Calculated properties

When an O atom (bonded to 4 In; 3.01 Å from the defect) at an O vacancy (charge 0; the missing O was bonded to 4 In; nearest metals In at 1.7 Å, In at 2.2 Å, In at 2.3 Å, In at 2.6 Å and In at 3.8 Å) in amorphous In2O3 is calculated with LAK on r²SCAN geometries (remark: such values missed their lab check; a learned potential made the glass; it may ionize in a larger cell; includes a lasting rearrangement of the glass), the nuclear quadrupole coupling constant C_Q of ¹⁷O is 2.08 MHz.
When the point defect Hg_Al in alpha-Al2O3 (net spin 2 μB at charge +1 and 1 μB at charge 0) is calculated with HSE06 (remark: such barriers missed their lab check, and real ones can be far lower), the ΔEb for hole capture, q = 0 (classical, from potential energy curves along the configuration coordinate) is 0.12 eV and the activation barrier for capture of a hole at charge 0, Marcus model is 0.08 eV.
When the recoil ejection of Cl from the surface of amorphous InGaZnO4 bearing OH, reconstructed and then loaded with 1.7 HCl per square nanometre (kick along the outward normal to the Cl atom, which has 1 Cl-Ga bond to the surface and is outermost, 1.16 nm² cell at 0 K) is calculated with r²SCAN+rVV10 on r²SCAN geometries (remark: not checked against measurements; a learned potential made the glass), the unrelaxed removal energy of neutral Cl (all atoms fixed) is 4.70 eV.
When the surface reaction SiClI_ads → SiCl_ads + I_ads on Ti5Si3(0001), Si/Ti termination is calculated with optB88-vdW//rev-vdW-DF2 (remark: the same calculation in rev-vdW-DF2 missed its lab check; the program warned about an electronic state; further bonds break past the saddle), the activation barrier relative to the adsorbed reactant is 0.96 eV.
We ran ωB97X-D3(BJ) on the transition state of the gas-phase protolysis Ni(EtCp)2 + HI → Ni(EtCp)I + EtCpH (triplet path; EtCpH: 1-ethylcyclopentadiene) and found that its interatomic distance R(Ni-C) of the cleaving bond is 2.16 Å, its MBO of the breaking Ni–C bond is 1.47, its interatomic distance R(H-I) of the cleaving bond is 1.96 Å, its MBO of the breaking H–I bond is 0.54, its Ni-I distance (forming bond) is 3.90 Å and its Mayer bond order between the bond-forming Ni and I atoms is 0.05.
We ran RPBE at r²SCAN's lattice on interstitial C in zinc-blende GaAs in F-43m (charge +1, C2v symmetry) and found that its d(C–Ga) at the defect (64-atom host supercell, 1 k-point) is 1.898 Å.
We ran DD-r²SCAN + one-dimensional multiphonon theory with HSE06 coupling on the point defect V_B in zincblende BN (net spin 2 μB at charge +1 and 3 μB at charge 0, in a metastable form at charge +1) (remark: may be a broken-symmetry spin state; such values missed their lab check badly, and real capture can be far faster) and found that its direct multiphonon-emission cross section for valence-band hole capture at 300 K, q = 0 is 1.5e-15 cm².
When Al_Hf-N_O in HfO2 in Pca21, orthorhombic (charge -1, spin 1/2, on the O site with 3 Hf at a mean 2.10 Å, about C1 symmetry, nucleus: O with 4 Hf at 2.12 to 2.27 Å, 2.91 Å from the atom with the most spin) is calculated with HSE06 (remark: the electron may be partly the host's own), the ¹⁷O principal hyperfine coupling constant (smallest in magnitude) is -2.83 MHz, the intermediate-magnitude principal value of the ¹⁷O hyperfine tensor is -2.86 MHz, the ¹⁷O HFC principal value Aii (greatest in magnitude) is -12.1 MHz and the core-polarization contribution to the ¹⁷O isotropic hyperfine coupling constant is 2.29 MHz.
We ran rev-vdW-DF2//r²SCAN+rVV10 on the etch step *GeF2 + *O + HF(g) + H2O(g) → *GeF2-F + *O-H + H2O(g) (HF splitting its H-F bond over GeF2 and O, with H2O as the proton's relay) on fluorinated rutile GeO2(110), with 5.6 terminal F and 5.6 bridging F per nm² (at a site with one Ge that starts bonded to O at 1.84, O at 1.84, O at 1.86, O at 1.86, F at 1.92 and F at 1.92 Å, 1.07 nm² cell) (remark: not checked against measurements; other bonds change too; sensitive to the slab's thickness; the products lie above the transition state; the saddle covers only part of the step) and found that its activation barrier relative to the adsorbed reactants is 0.49 eV, its energy of the transition state with respect to the infinitely separated reactants is -0.32 eV and its overall activation barrier including desorption (largest uphill energy difference from any state to a later one) is 2.35 eV.
We ran HSE06 on r²SCAN+rVV10 geometries on polar orthorhombic (Pca21) HfO2 with Mg on 6.25% of the cation sites and compensating vacancies on 3.12% of the O sites ((111) film at +2% biaxial strain, one quasi-random Hf30Mg2O62 cell, uniform polarization reversal through the tetragonal structure) (remark: the tetragonal structure is distorted) and found that its calculated bandgap energy (at the transition state) is 5.77 eV.
When a Ga dangling bond (backed by three N) after O addition, near the Al2O3/Al0.25Ga0.75N(0001) interface (0.8 Å into the Al0.25Ga0.75N from interface 1, the Ga face, (0001), of Al0.25Ga0.75N against Al2O3) is calculated with HSE06 (remark: one site in one model; the passivant also bonds to other atoms), the net spin moment of the cell at charge +1 is 0.00 μ_B, the minimum bond length at the O atom (O–N bond), charge state +1 is 1.499 Å and the atomic charge of O in the intrinsic atomic orbital basis, charge state +1 is -0.50 e.
We ran r2SCAN on ZnO (P63mc) with Bi on 1.39% of the Zn sites (5.9×10²⁰ cm⁻³) (periodic array of neutral dopants, at the undoped r2SCAN lattice, site symmetry 3m) (remark: not checked against measurements) and found that its average Bi nearest-neighbor distance is 2.214 Å, its distance from Bi to its closest neighboring atom is 2.206 Å, its maximum nearest-neighbour distance of Bi is 2.237 Å, its deviation of the bismuth position from the ideal site is 0.01 Å and its mean NN distance dNN of the replaced atom (undoped host) is 1.973 Å.
When Ca_La-Ca_La in rhombohedral perovskite LaAlO3 (in its lowest form at each charge) is calculated with HSEsol (remark: rough, as the host's stress is far from linear; not checked against measurements), the relaxation volume ΔV_rel of the +1 charge state, Fermi energy at the valence band edge is -3.2 Å^3 and the relaxation volume in charge state +1 with the Fermi level at the conduction band minimum is -5.0 Å^3.
When the Ir(Me-amd)(CO) + Si2H6 → Ir(Me-amd)(SiH3)2(CO) oxidative addition in the gas phase (Me-amd: N,N'-dimethylacetamidinate) is calculated with PW6B95-D3(BJ)//ωB97X-D3(BJ) (remark: the same calculation in ωB97M-V missed its lab check on transition metals' reaction enthalpies), the reaction enthalpy ΔHr (298 K) is -277.7 kJ mol⁻¹.
We ran rev-vdW-DF2 on atomic O on the Al-terminated NiAl(100) surface (the most weakly bound atom of an adsorbed layer of 10.6 O atoms/nm² (7 per cell), with the others left on the surface, most stable site) (remark: the layer reconstructs the surface, and other reconstructions may be lower; metastable, as a structure with a displaced host atom lies lower) and found that its height of the oxygen atom over the uppermost atoms of the pristine surface is 0.90 Å, its closest oxygen–aluminum contact distance is 1.84 Å, its shortest distance from this oxygen atom to another oxygen atom of the layer is 2.81 Å and its Bader effective charge of O is -1.66 e.
When a superlattice of alternating (110) layers of perovskite BaTiO3 and BaSnO3 (2 and 2 cation planes in turn, stress-free, space group Pma2, pseudocubic axes a ≤ b) is calculated with PBEsol (remark: not checked against measurements), the average Ti polar off-centering along a is 0.000 Å, the b component of the average Ti polar displacement is 0.000 Å and the mean polar off-centring of titanium along the c axis is 0.168 Å.
When cation-codoped polar orthorhombic ZrO2 containing Sc (6.25% of cation sites) and W (3.12% of cation sites) (stress-free, one quasi-random Zr29Sc2WO64 cell, uniform polarization reversal with oxygen crossing the cation planes, through Pbcm) is calculated with LDA (remark: the same calculation in r2SCAN+rVV10 missed its lab check; real films switch at far lower fields), the intrinsic coercive field from the maximum slope of the switching path, forward is 14.6 MV/cm and the intrinsic coercive field from the maximum slope of the switching path, backward is 14.6 MV/cm.
We ran PBEsol on the point defect Pd_i in MgO in Fm-3m, cubic (in the lowest form on its migration path) (remark: not checked against measurements) and found that its minimum principal component of the elastic dipole tensor, charge state +2, Fermi level at the valence band maximum (positive for expansion) is 13.1 eV, its P2 (principal elastic dipole components ordered P1 ≤ P2 ≤ P3, positive = expansive), q = +2, EF = E_VBM is 38.0 eV and its most positive principal value of the elastic dipole tensor for charge state +2, Fermi level pinned at the VBM (positive for an expansive defect) is 42.7 eV.
When gaseous SiHClI2 (name: chlorodiiodosilane) is calculated with G0W0@ωB97X-D3(BJ)//ωB97X-D3(BJ), the vertical ionization energy from occupied level 7 (counted from the HOMO, degenerate levels as one) is 14.4 eV and the vertical ionization energy from occupied level 8 (counted from the HOMO, degenerate levels as one) is 17.6 eV.
We ran r2SCAN on the V_Si–He complex in VSi2 in P6222, hexagonal (He next to 7 Si and 5 V) (remark: not checked against measurements) and found that its vacancy trapping energy of interstitial helium neglecting zero-point energy (positive when trapping is favorable) is 3.22 eV and its binding energy Eb between the vacancy and the He interstitial (zero-point vibrations included, positive if binding is favourable) is 3.26 eV.
When the point defect Ni_Si in zincblende Si0.5Ge0.5 (an ordered alloy, charge +1, spin 1/2, about C3v symmetry, nucleus: Si with 4 Ge at 2.40 Å, 7.84 Å from the atom with the most spin, mean of 3 alike) is calculated with HSE06 (remark: sensitive to the k-mesh; the isotropic part lacks core polarization), the ²⁹Si Fermi contact term is -4.67 MHz and the axial component b of the ²⁹Si hyperfine tensor (A∥ = a + 2b) is -1.19 MHz.
When the surface reaction SiHCl3* → SiCl3* + H* over NiSi(111) (Ni/Si termination) at a Me-amd coverage of 1.9 per nm² (1.54 nm² cell, Me-amd: N,N'-dimethylacetamidinate) is calculated with RPBE//rev-vdW-DF2 (remark: the layer rearranges into a higher form than its reference, and a lower one may exist; the search may have missed a lower arrangement of the layer; the reactant is unbound in this method, so this means little), the activation barrier relative to the adsorbed reactant is 0.15 eV.
When a Ga atom (neighbours O at 1.77, 1.82 and 1.88 Å; H at 1.60 Å; nearest metal Zn at 2.93 Å; 1.59 Å from the defect) at an O vacancy holding one H (charge +1; as H on metal; the missing O was bonded to 2 Ga and 1 Zn; nearest metals Ga at 1.6 Å, Ga at 2.0 Å, Zn at 2.5 Å, Zn at 3.1 Å and Zn at 3.3 Å) in amorphous Ga-Zn-O with Ga:Zn = 1:1 is calculated with LAK ΔSCF on r²SCAN geometries (remark: not checked against measurements; a learned potential made the glass; without the cell's charged background, about 0.2 eV higher per unit of positive charge), the Ga 2p core-level shift (CLS) from the mean Ga binding energy in the pristine film is 0.23 eV.
When an O atom (neighbours Ga at 1.82 Å (which has 4 O), Zn at 1.93 Å (4 O), Zn at 1.96 Å (3 O); 2.5 Å from the defect) at an O vacancy (charge 0; the missing O was bonded to 1 Ga and 3 Zn; nearest metals Zn at 1.5 Å, Zn at 1.6 Å, Zn at 1.6 Å, Ga at 2.6 Å and Zn at 3.2 Å) in amorphous Ga-Zn-O with Ga:Zn = 1:5 is calculated with LAK with a full core hole on r²SCAN geometries (remark: such values missed their lab check; a learned potential made the glass), the defect-induced shift of the same atom's O K-edge onset is -0.60 eV and the shift in the center of gravity of the O K-edge absorption relative to the same atom without the defect is 0.06 eV.
When the point defect As_N in wurtzite AlN in P63mc, hexagonal (neutral) is calculated with HSE06 (partly with r²SCAN force constants) + T-matrix (remark: not checked against measurements), the f_res,min from the phonon scattering phase shifts, sharp or broad resonance is 4.0 THz.
When the reaction SnH2* → Sn* + H2(g) (elimination from an adsorbed fragment; the group's H leaves with one of its own H atoms) bridging the two atoms of one dimer (Si and Si) on otherwise H-saturated Si(001)(2×1) (2.36 nm² cell) is calculated with HSE06-D3(BJ)//r²SCAN+rVV10 (remark: not checked against measurements), the energy of reaction to the separated products is 0.34 eV.
When the point defect Cd_Zn in zincblende ZnTe (with the pure elements as reservoirs) is calculated with rev-vdW-DF2 with HSE06 band edges (remark: not checked against measurements), the E_form (EF at midgap) is 0.26 eV and the thermodynamically stable charge state at EF = E_VBM + Eg/2 is 0.00 e.
When a Si dangling bond (backed by two Si and one Ge, a model of the Pb1 centre) near the interface of SiO2 on Si0.5Ge0.5(001) with the in-plane lattice parameter of the Si0.5Ge0.5 fixed to that of Si (1.0 Å into the Si0.5Ge0.5 from interface 1, total charge 0, reaction: Si• + HCl → Si-Cl + H) is calculated with r2SCAN (remark: one path at one site in one model; not checked against measurements), the EIS − E(DB⁰) − E(HCl, gas) is -0.02 eV, the relative energy of the final state (zero: separated neutral dangling bond and HCl gas molecule) is 1.32 eV and the reaction energy from isolated reactants to isolated products is 1.40 eV.
We ran rev-vdW-DF2 on the band of the C-C stretch of CH bonded to two C and Ru (mixed with the bend of CH bonded to two C and Ru; the higher in wavenumber of 2 such; 2 modes per cell) at the reacting site after the step RuCp2 → Ru(C5H5)* + C5H5* on bare Ta(110) surface (1.2 nm² cell) (remark: the product may have lower forms) and found that its average length of the stretching bonds is 1.429 Å.
When a Cl atom (bonded to Zr; accepting an H bond from N; one of 2 alike) of intact adsorbed ZrCl4 on β-Si3N4(10-10) surface with 4.5 NH2 and 4.5 NH groups per nm² (coverage 0.76 per nm²) is calculated with PBEsol ΔSCF on r²SCAN+rVV10 geometries (remark: its lab check passed, but had no case like this), the EB(Cl 2p3/2) (adsorbate-free surface E_vac = 0, calibrated to one experimental line) is 202.75 eV.
When the reaction Ti-O + CH3OH → Ti-OCH3 + H-O of one molecule with one Ti-O bond in vitreous TiO2 (at one 1.95 Å bond picked as typical, with the attacked Ti bonded to 6 O, and the leaving O to 3 Ti at angles of 107° and 135° to the bond) is calculated with r²SCAN+rVV10 (remark: a learned potential made the glass; other bonds change too; the attacked bond doesn't fully break), the ZPE(products) − ZPE(free reactant molecule) − ZPE(empty glass) is 0.13 eV.
We ran PBEsol ΔSCF on r²SCAN+rVV10 geometries on an O atom (bonded to H and C, and to Ga of the surface) of intact adsorbed iPrOH on pristine In0.5Ga0.5As (110) facet (coverage 0.69 per nm²) (remark: its lab check passed, but had no case like this; the alloy is an ordered stand-in) and found that its EB(O 1s) (adsorbate-free surface E_vac = 0, calibrated to one experimental line) is 538.03 eV.